Computed values

wadeite-type K$_2$TiSi$_3$O$_9$; DFT-r2SCAN; electron occupation of the 2p subshell per oxygen atom 5.1; oxygen 2p band centre (filled states only, valence band top at zero) -2.49 eV
Ta2Fe5AlB2 [P4/mbm]; DFT-r2SCAN; electron occupation of the 2p subshell per boron atom 2.7; centroid of the occupied B 2p PDOS (E$_F$ = 0) -4.33 eV
tetragonal distrontium rhodate (Sr$_2$RhO$_4$) [I4$_1$/acd]; DFT-r2SCAN; electron occupation of the 4d subshell per rhodium atom 7.0; centroid of the occupied Rh 4d PDOS (E$_F$ = 0) -3.51 eV; electron occupation of the 2p subshell per oxygen atom 5.1; centroid of the occupied O 2p PDOS (E$_F$ = 0) -3.01 eV
monoclinic C$_{12}$H$_{10}$FN$_3$O [P2$_1$]; r²SCAN+rVV10; electron occupation of the 2p subshell per nitrogen atom 2.8; nitrogen 2p band centre (filled states only, valence band top at zero) -6.44 eV; electron occupation of the 2p subshell per fluorine atom 5.2; fluorine 2p band centre (filled states only, valence band top at zero) -6.62 eV
monoclinic rubidium cobalt chromium telluride (RbCoCrTe$_3$) [P2$_1$/m]; r²SCAN+rVV10; electron occupation of the 4p subshell per rubidium atom 6.0; centroid of the occupied Rb 4p PDOS (E$_F$ = 0) -11.81 eV; electron occupation of the 3d subshell per cobalt atom 7.7; centroid of the occupied Co 3d PDOS (E$_F$ = 0) -2.75 eV; electron occupation of the 3d subshell per chromium atom 4.9; centroid of the occupied Cr 3d PDOS (E$_F$ = 0) -2.08 eV
orthorhombic gadolinium scandium sulfide (GdScS$_3$) [Pnma]; DFT-r2SCAN; electron occupation of the 5d subshell per gadolinium atom 1.7; electron occupation of the 4f subshell per gadolinium atom 7.1; gadolinium 4f band centre (filled states only, valence band top at zero) -4.61 eV; electron occupation of the 3d subshell per scandium atom 1.6; electron occupation of the 3p subshell per sulfur atom 4.8; sulfur 3p band centre (filled states only, valence band top at zero) -2.20 eV
tetragonal scandium ruthenium aluminum boride (Sc$_2$Ru$_5$AlB$_2$) [P4/mbm]; DFT-r2SCAN; electron occupation of the 3d subshell per scandium atom 1.7; centroid of the occupied Sc 3d PDOS (E$_F$ = 0) -2.16 eV; electron occupation of the 4d subshell per ruthenium atom 7.4; centroid of the occupied Ru 4d PDOS (E$_F$ = 0) -2.35 eV; electron occupation of the 3p subshell per aluminum atom 2.2; centroid of the occupied Al 3p PDOS (E$_F$ = 0) -3.04 eV
rhombohedral Ta-V-Ir compound Ta$_3$V$_3$Ir$_2$ [R32]; DFT-r2SCAN; electron occupation of the 5d subshell per tantalum atom 4.1; centroid of the occupied Ta 5d PDOS (E$_F$ = 0) -2.69 eV; electron occupation of the 3d subshell per vanadium atom 3.9; centroid of the occupied V 3d PDOS (E$_F$ = 0) -1.88 eV; electron occupation of the 5d subshell per iridium atom 7.8; centroid of the occupied Ir 5d PDOS (E$_F$ = 0) -3.89 eV
monoclinic potassium lanthanum titanium sulfide (KLaTiS$_4$) [P2$_1$/m]; r²SCAN+rVV10; electron occupation of the 3p subshell per sulfur atom 4.7; sulfur 3p band centre (filled states only, valence band top at zero) -1.63 eV
orthorhombic thallium yttrium neptunium oxide (Tl$_2$YNpO$_8$) [Cmmm]; DFT-r2SCAN; electron occupation of the 6s subshell per thallium atom 0.8; thallium 6s band centre (filled states only, valence band top at zero) -5.28 eV; electron occupation of the 6p subshell per thallium atom 0.7; thallium 6p band centre (filled states only, valence band top at zero) -3.08 eV; electron occupation of the 4d subshell per yttrium atom 1.1; yttrium 4d band centre (filled states only, valence band top at zero) -2.65 eV
tetragonal Rb$_2$HgCl$_2$F$_2$ [I4/mmm]; r²SCAN+rVV10; electron occupation of the 4p subshell per rubidium atom 6.0; rubidium 4p band centre (filled states only, valence band top at zero) -8.81 eV; electron occupation of the 5d subshell per mercury atom 9.9; mercury 5d band centre (filled states only, valence band top at zero) -4.72 eV; electron occupation of the 3p subshell per chlorine atom 5.7; chlorine 3p band centre (filled states only, valence band top at zero) -1.52 eV
monoclinic sodium lithium zinc chloride (NaLiZn$_2$Cl$_6$) [C2/c]; r²SCAN+rVV10; electron occupation of the 3d subshell per zinc atom 10; zinc 3d band centre (filled states only, valence band top at zero) -5.13 eV; electron occupation of the 3p subshell per chlorine atom 5.7; chlorine 3p band centre (filled states only, valence band top at zero) -1.61 eV
tetragonal La-Mg-Sn compound La$_2$MgSn$_9$ [P4/mmm]; DFT-r2SCAN; electron occupation of the 5p subshell per tin atom 2.5; centroid of the occupied Sn 5p PDOS (E$_F$ = 0) -2.97 eV
monoclinic C$_3$H$_6$AuIN$_2$S [P2$_1$/c]; r²SCAN+rVV10; electron occupation of the 1s subshell per hydrogen atom 0.6; hydrogen 1s band centre (filled states only, valence band top at zero) -7.03 eV; electron occupation of the 3p subshell per sulfur atom 4.3; sulfur 3p band centre (filled states only, valence band top at zero) -3.12 eV; electron occupation of the 5p subshell per iodine atom 5.4; iodine 5p band centre (filled states only, valence band top at zero) -1.71 eV
monoclinic C$_{15}$H$_{16}$N$_2$O$_6$ [P2$_1$]; r²SCAN+rVV10; electron occupation of the 2p subshell per nitrogen atom 3.0; nitrogen 2p band centre (filled states only, valence band top at zero) -4.88 eV
rhombohedral La-Ir-Cu compound La$_3$Ir$_7$Cu$_2$ [R-3m]; DFT-r2SCAN; electron occupation of the 3d subshell per copper atom 9.6; centroid of the occupied Cu 3d PDOS (E$_F$ = 0) -3.11 eV
Cu3TaTe3S [R3m]; r²SCAN+rVV10; electron occupation of the 5p subshell per tellurium atom 4.4; tellurium 5p band centre (filled states only, valence band top at zero) -3.10 eV; electron occupation of the 3p subshell per sulfur atom 4.7; sulfur 3p band centre (filled states only, valence band top at zero) -4.28 eV
TaCoNi4 [F-43m]; DFT-r2SCAN; electron occupation of the 5d subshell per tantalum atom 4.1; centroid of the occupied Ta 5d PDOS (E$_F$ = 0) -3.13 eV; electron occupation of the 3d subshell per cobalt atom 7.7; centroid of the occupied Co 3d PDOS (E$_F$ = 0) -2.38 eV; electron occupation of the 3d subshell per nickel atom 8.8; centroid of the occupied Ni 3d PDOS (E$_F$ = 0) -2.38 eV
cubic Ni-Rh-Zn-Sn compound NiRhZnSn [F-43m]; DFT-r2SCAN; electron occupation of the 3d subshell per nickel atom 9.0; centroid of the occupied Ni 3d PDOS (E$_F$ = 0) -1.89 eV; electron occupation of the 4d subshell per rhodium atom 8.7; centroid of the occupied Rh 4d PDOS (E$_F$ = 0) -2.83 eV; electron occupation of the 3d subshell per zinc atom 10; centroid of the occupied Zn 3d PDOS (E$_F$ = 0) -7.71 eV
monoclinic C$_{10}$H$_8$Br$_2$CdI$_2$N$_2$ [P2$_1$/c]; r²SCAN+rVV10; electron occupation of the 2p subshell per carbon atom 2.8; carbon 2p band centre (filled states only, valence band top at zero) -5.66 eV; electron occupation of the 5p subshell per iodine atom 5.6; iodine 5p band centre (filled states only, valence band top at zero) -1.25 eV; electron occupation of the 4p subshell per bromine atom 5.0; bromine 4p band centre (filled states only, valence band top at zero) -2.81 eV
monoclinic nickel iridium antimonide (NiIr$_3$Sb$_8$) [P2/m]; DFT-r2SCAN; electron occupation of the 3d subshell per nickel atom 8.9; centroid of the occupied Ni 3d PDOS (E$_F$ = 0) -2.34 eV; electron occupation of the 5d subshell per iridium atom 8.2; centroid of the occupied Ir 5d PDOS (E$_F$ = 0) -2.82 eV; electron occupation of the 5s subshell per antimony atom 1.7; centroid of the occupied Sb 5s PDOS (E$_F$ = 0) -9.41 eV
rhombohedral potassium hexafluoroarsenate (KAsF$_6$) [R-3]; DFT-r2SCAN; electron occupation of the 3p subshell per potassium atom 6.0; potassium 3p band centre (filled states only, valence band top at zero) -8.76 eV; electron occupation of the 4s subshell per arsenic atom 0.6; arsenic 4s band centre (filled states only, valence band top at zero) -8.24 eV; electron occupation of the 4p subshell per arsenic atom 0.9; arsenic 4p band centre (filled states only, valence band top at zero) -4.50 eV
orthorhombic Ta$_3$WSe$_2$S$_6$ [Imm2]; r²SCAN+rVV10; electron occupation of the 5d subshell per tantalum atom 3.9; electron occupation of the 5d subshell per tungsten atom 4.8; centroid of the occupied W 5d PDOS (E$_F$ = 0) -3.17 eV; electron occupation of the 4p subshell per selenium atom 4.3; centroid of the occupied Se 4p PDOS (E$_F$ = 0) -2.85 eV; electron occupation of the 3p subshell per sulfur atom 4.4
MnAlCm3S7 [P63]; DFT-r2SCAN; electron occupation of the 3d subshell per manganese atom 5.3; manganese 3d band centre (filled states only, valence band top at zero) -2.67 eV; electron occupation of the 3p subshell per aluminum atom 1.6; occupation number n_6d per Cm atom 1.8; occupation number n_5f per Cm atom 7.1; centre of the filled Cm 5f band with respect to the valence band maximum -2.96 eV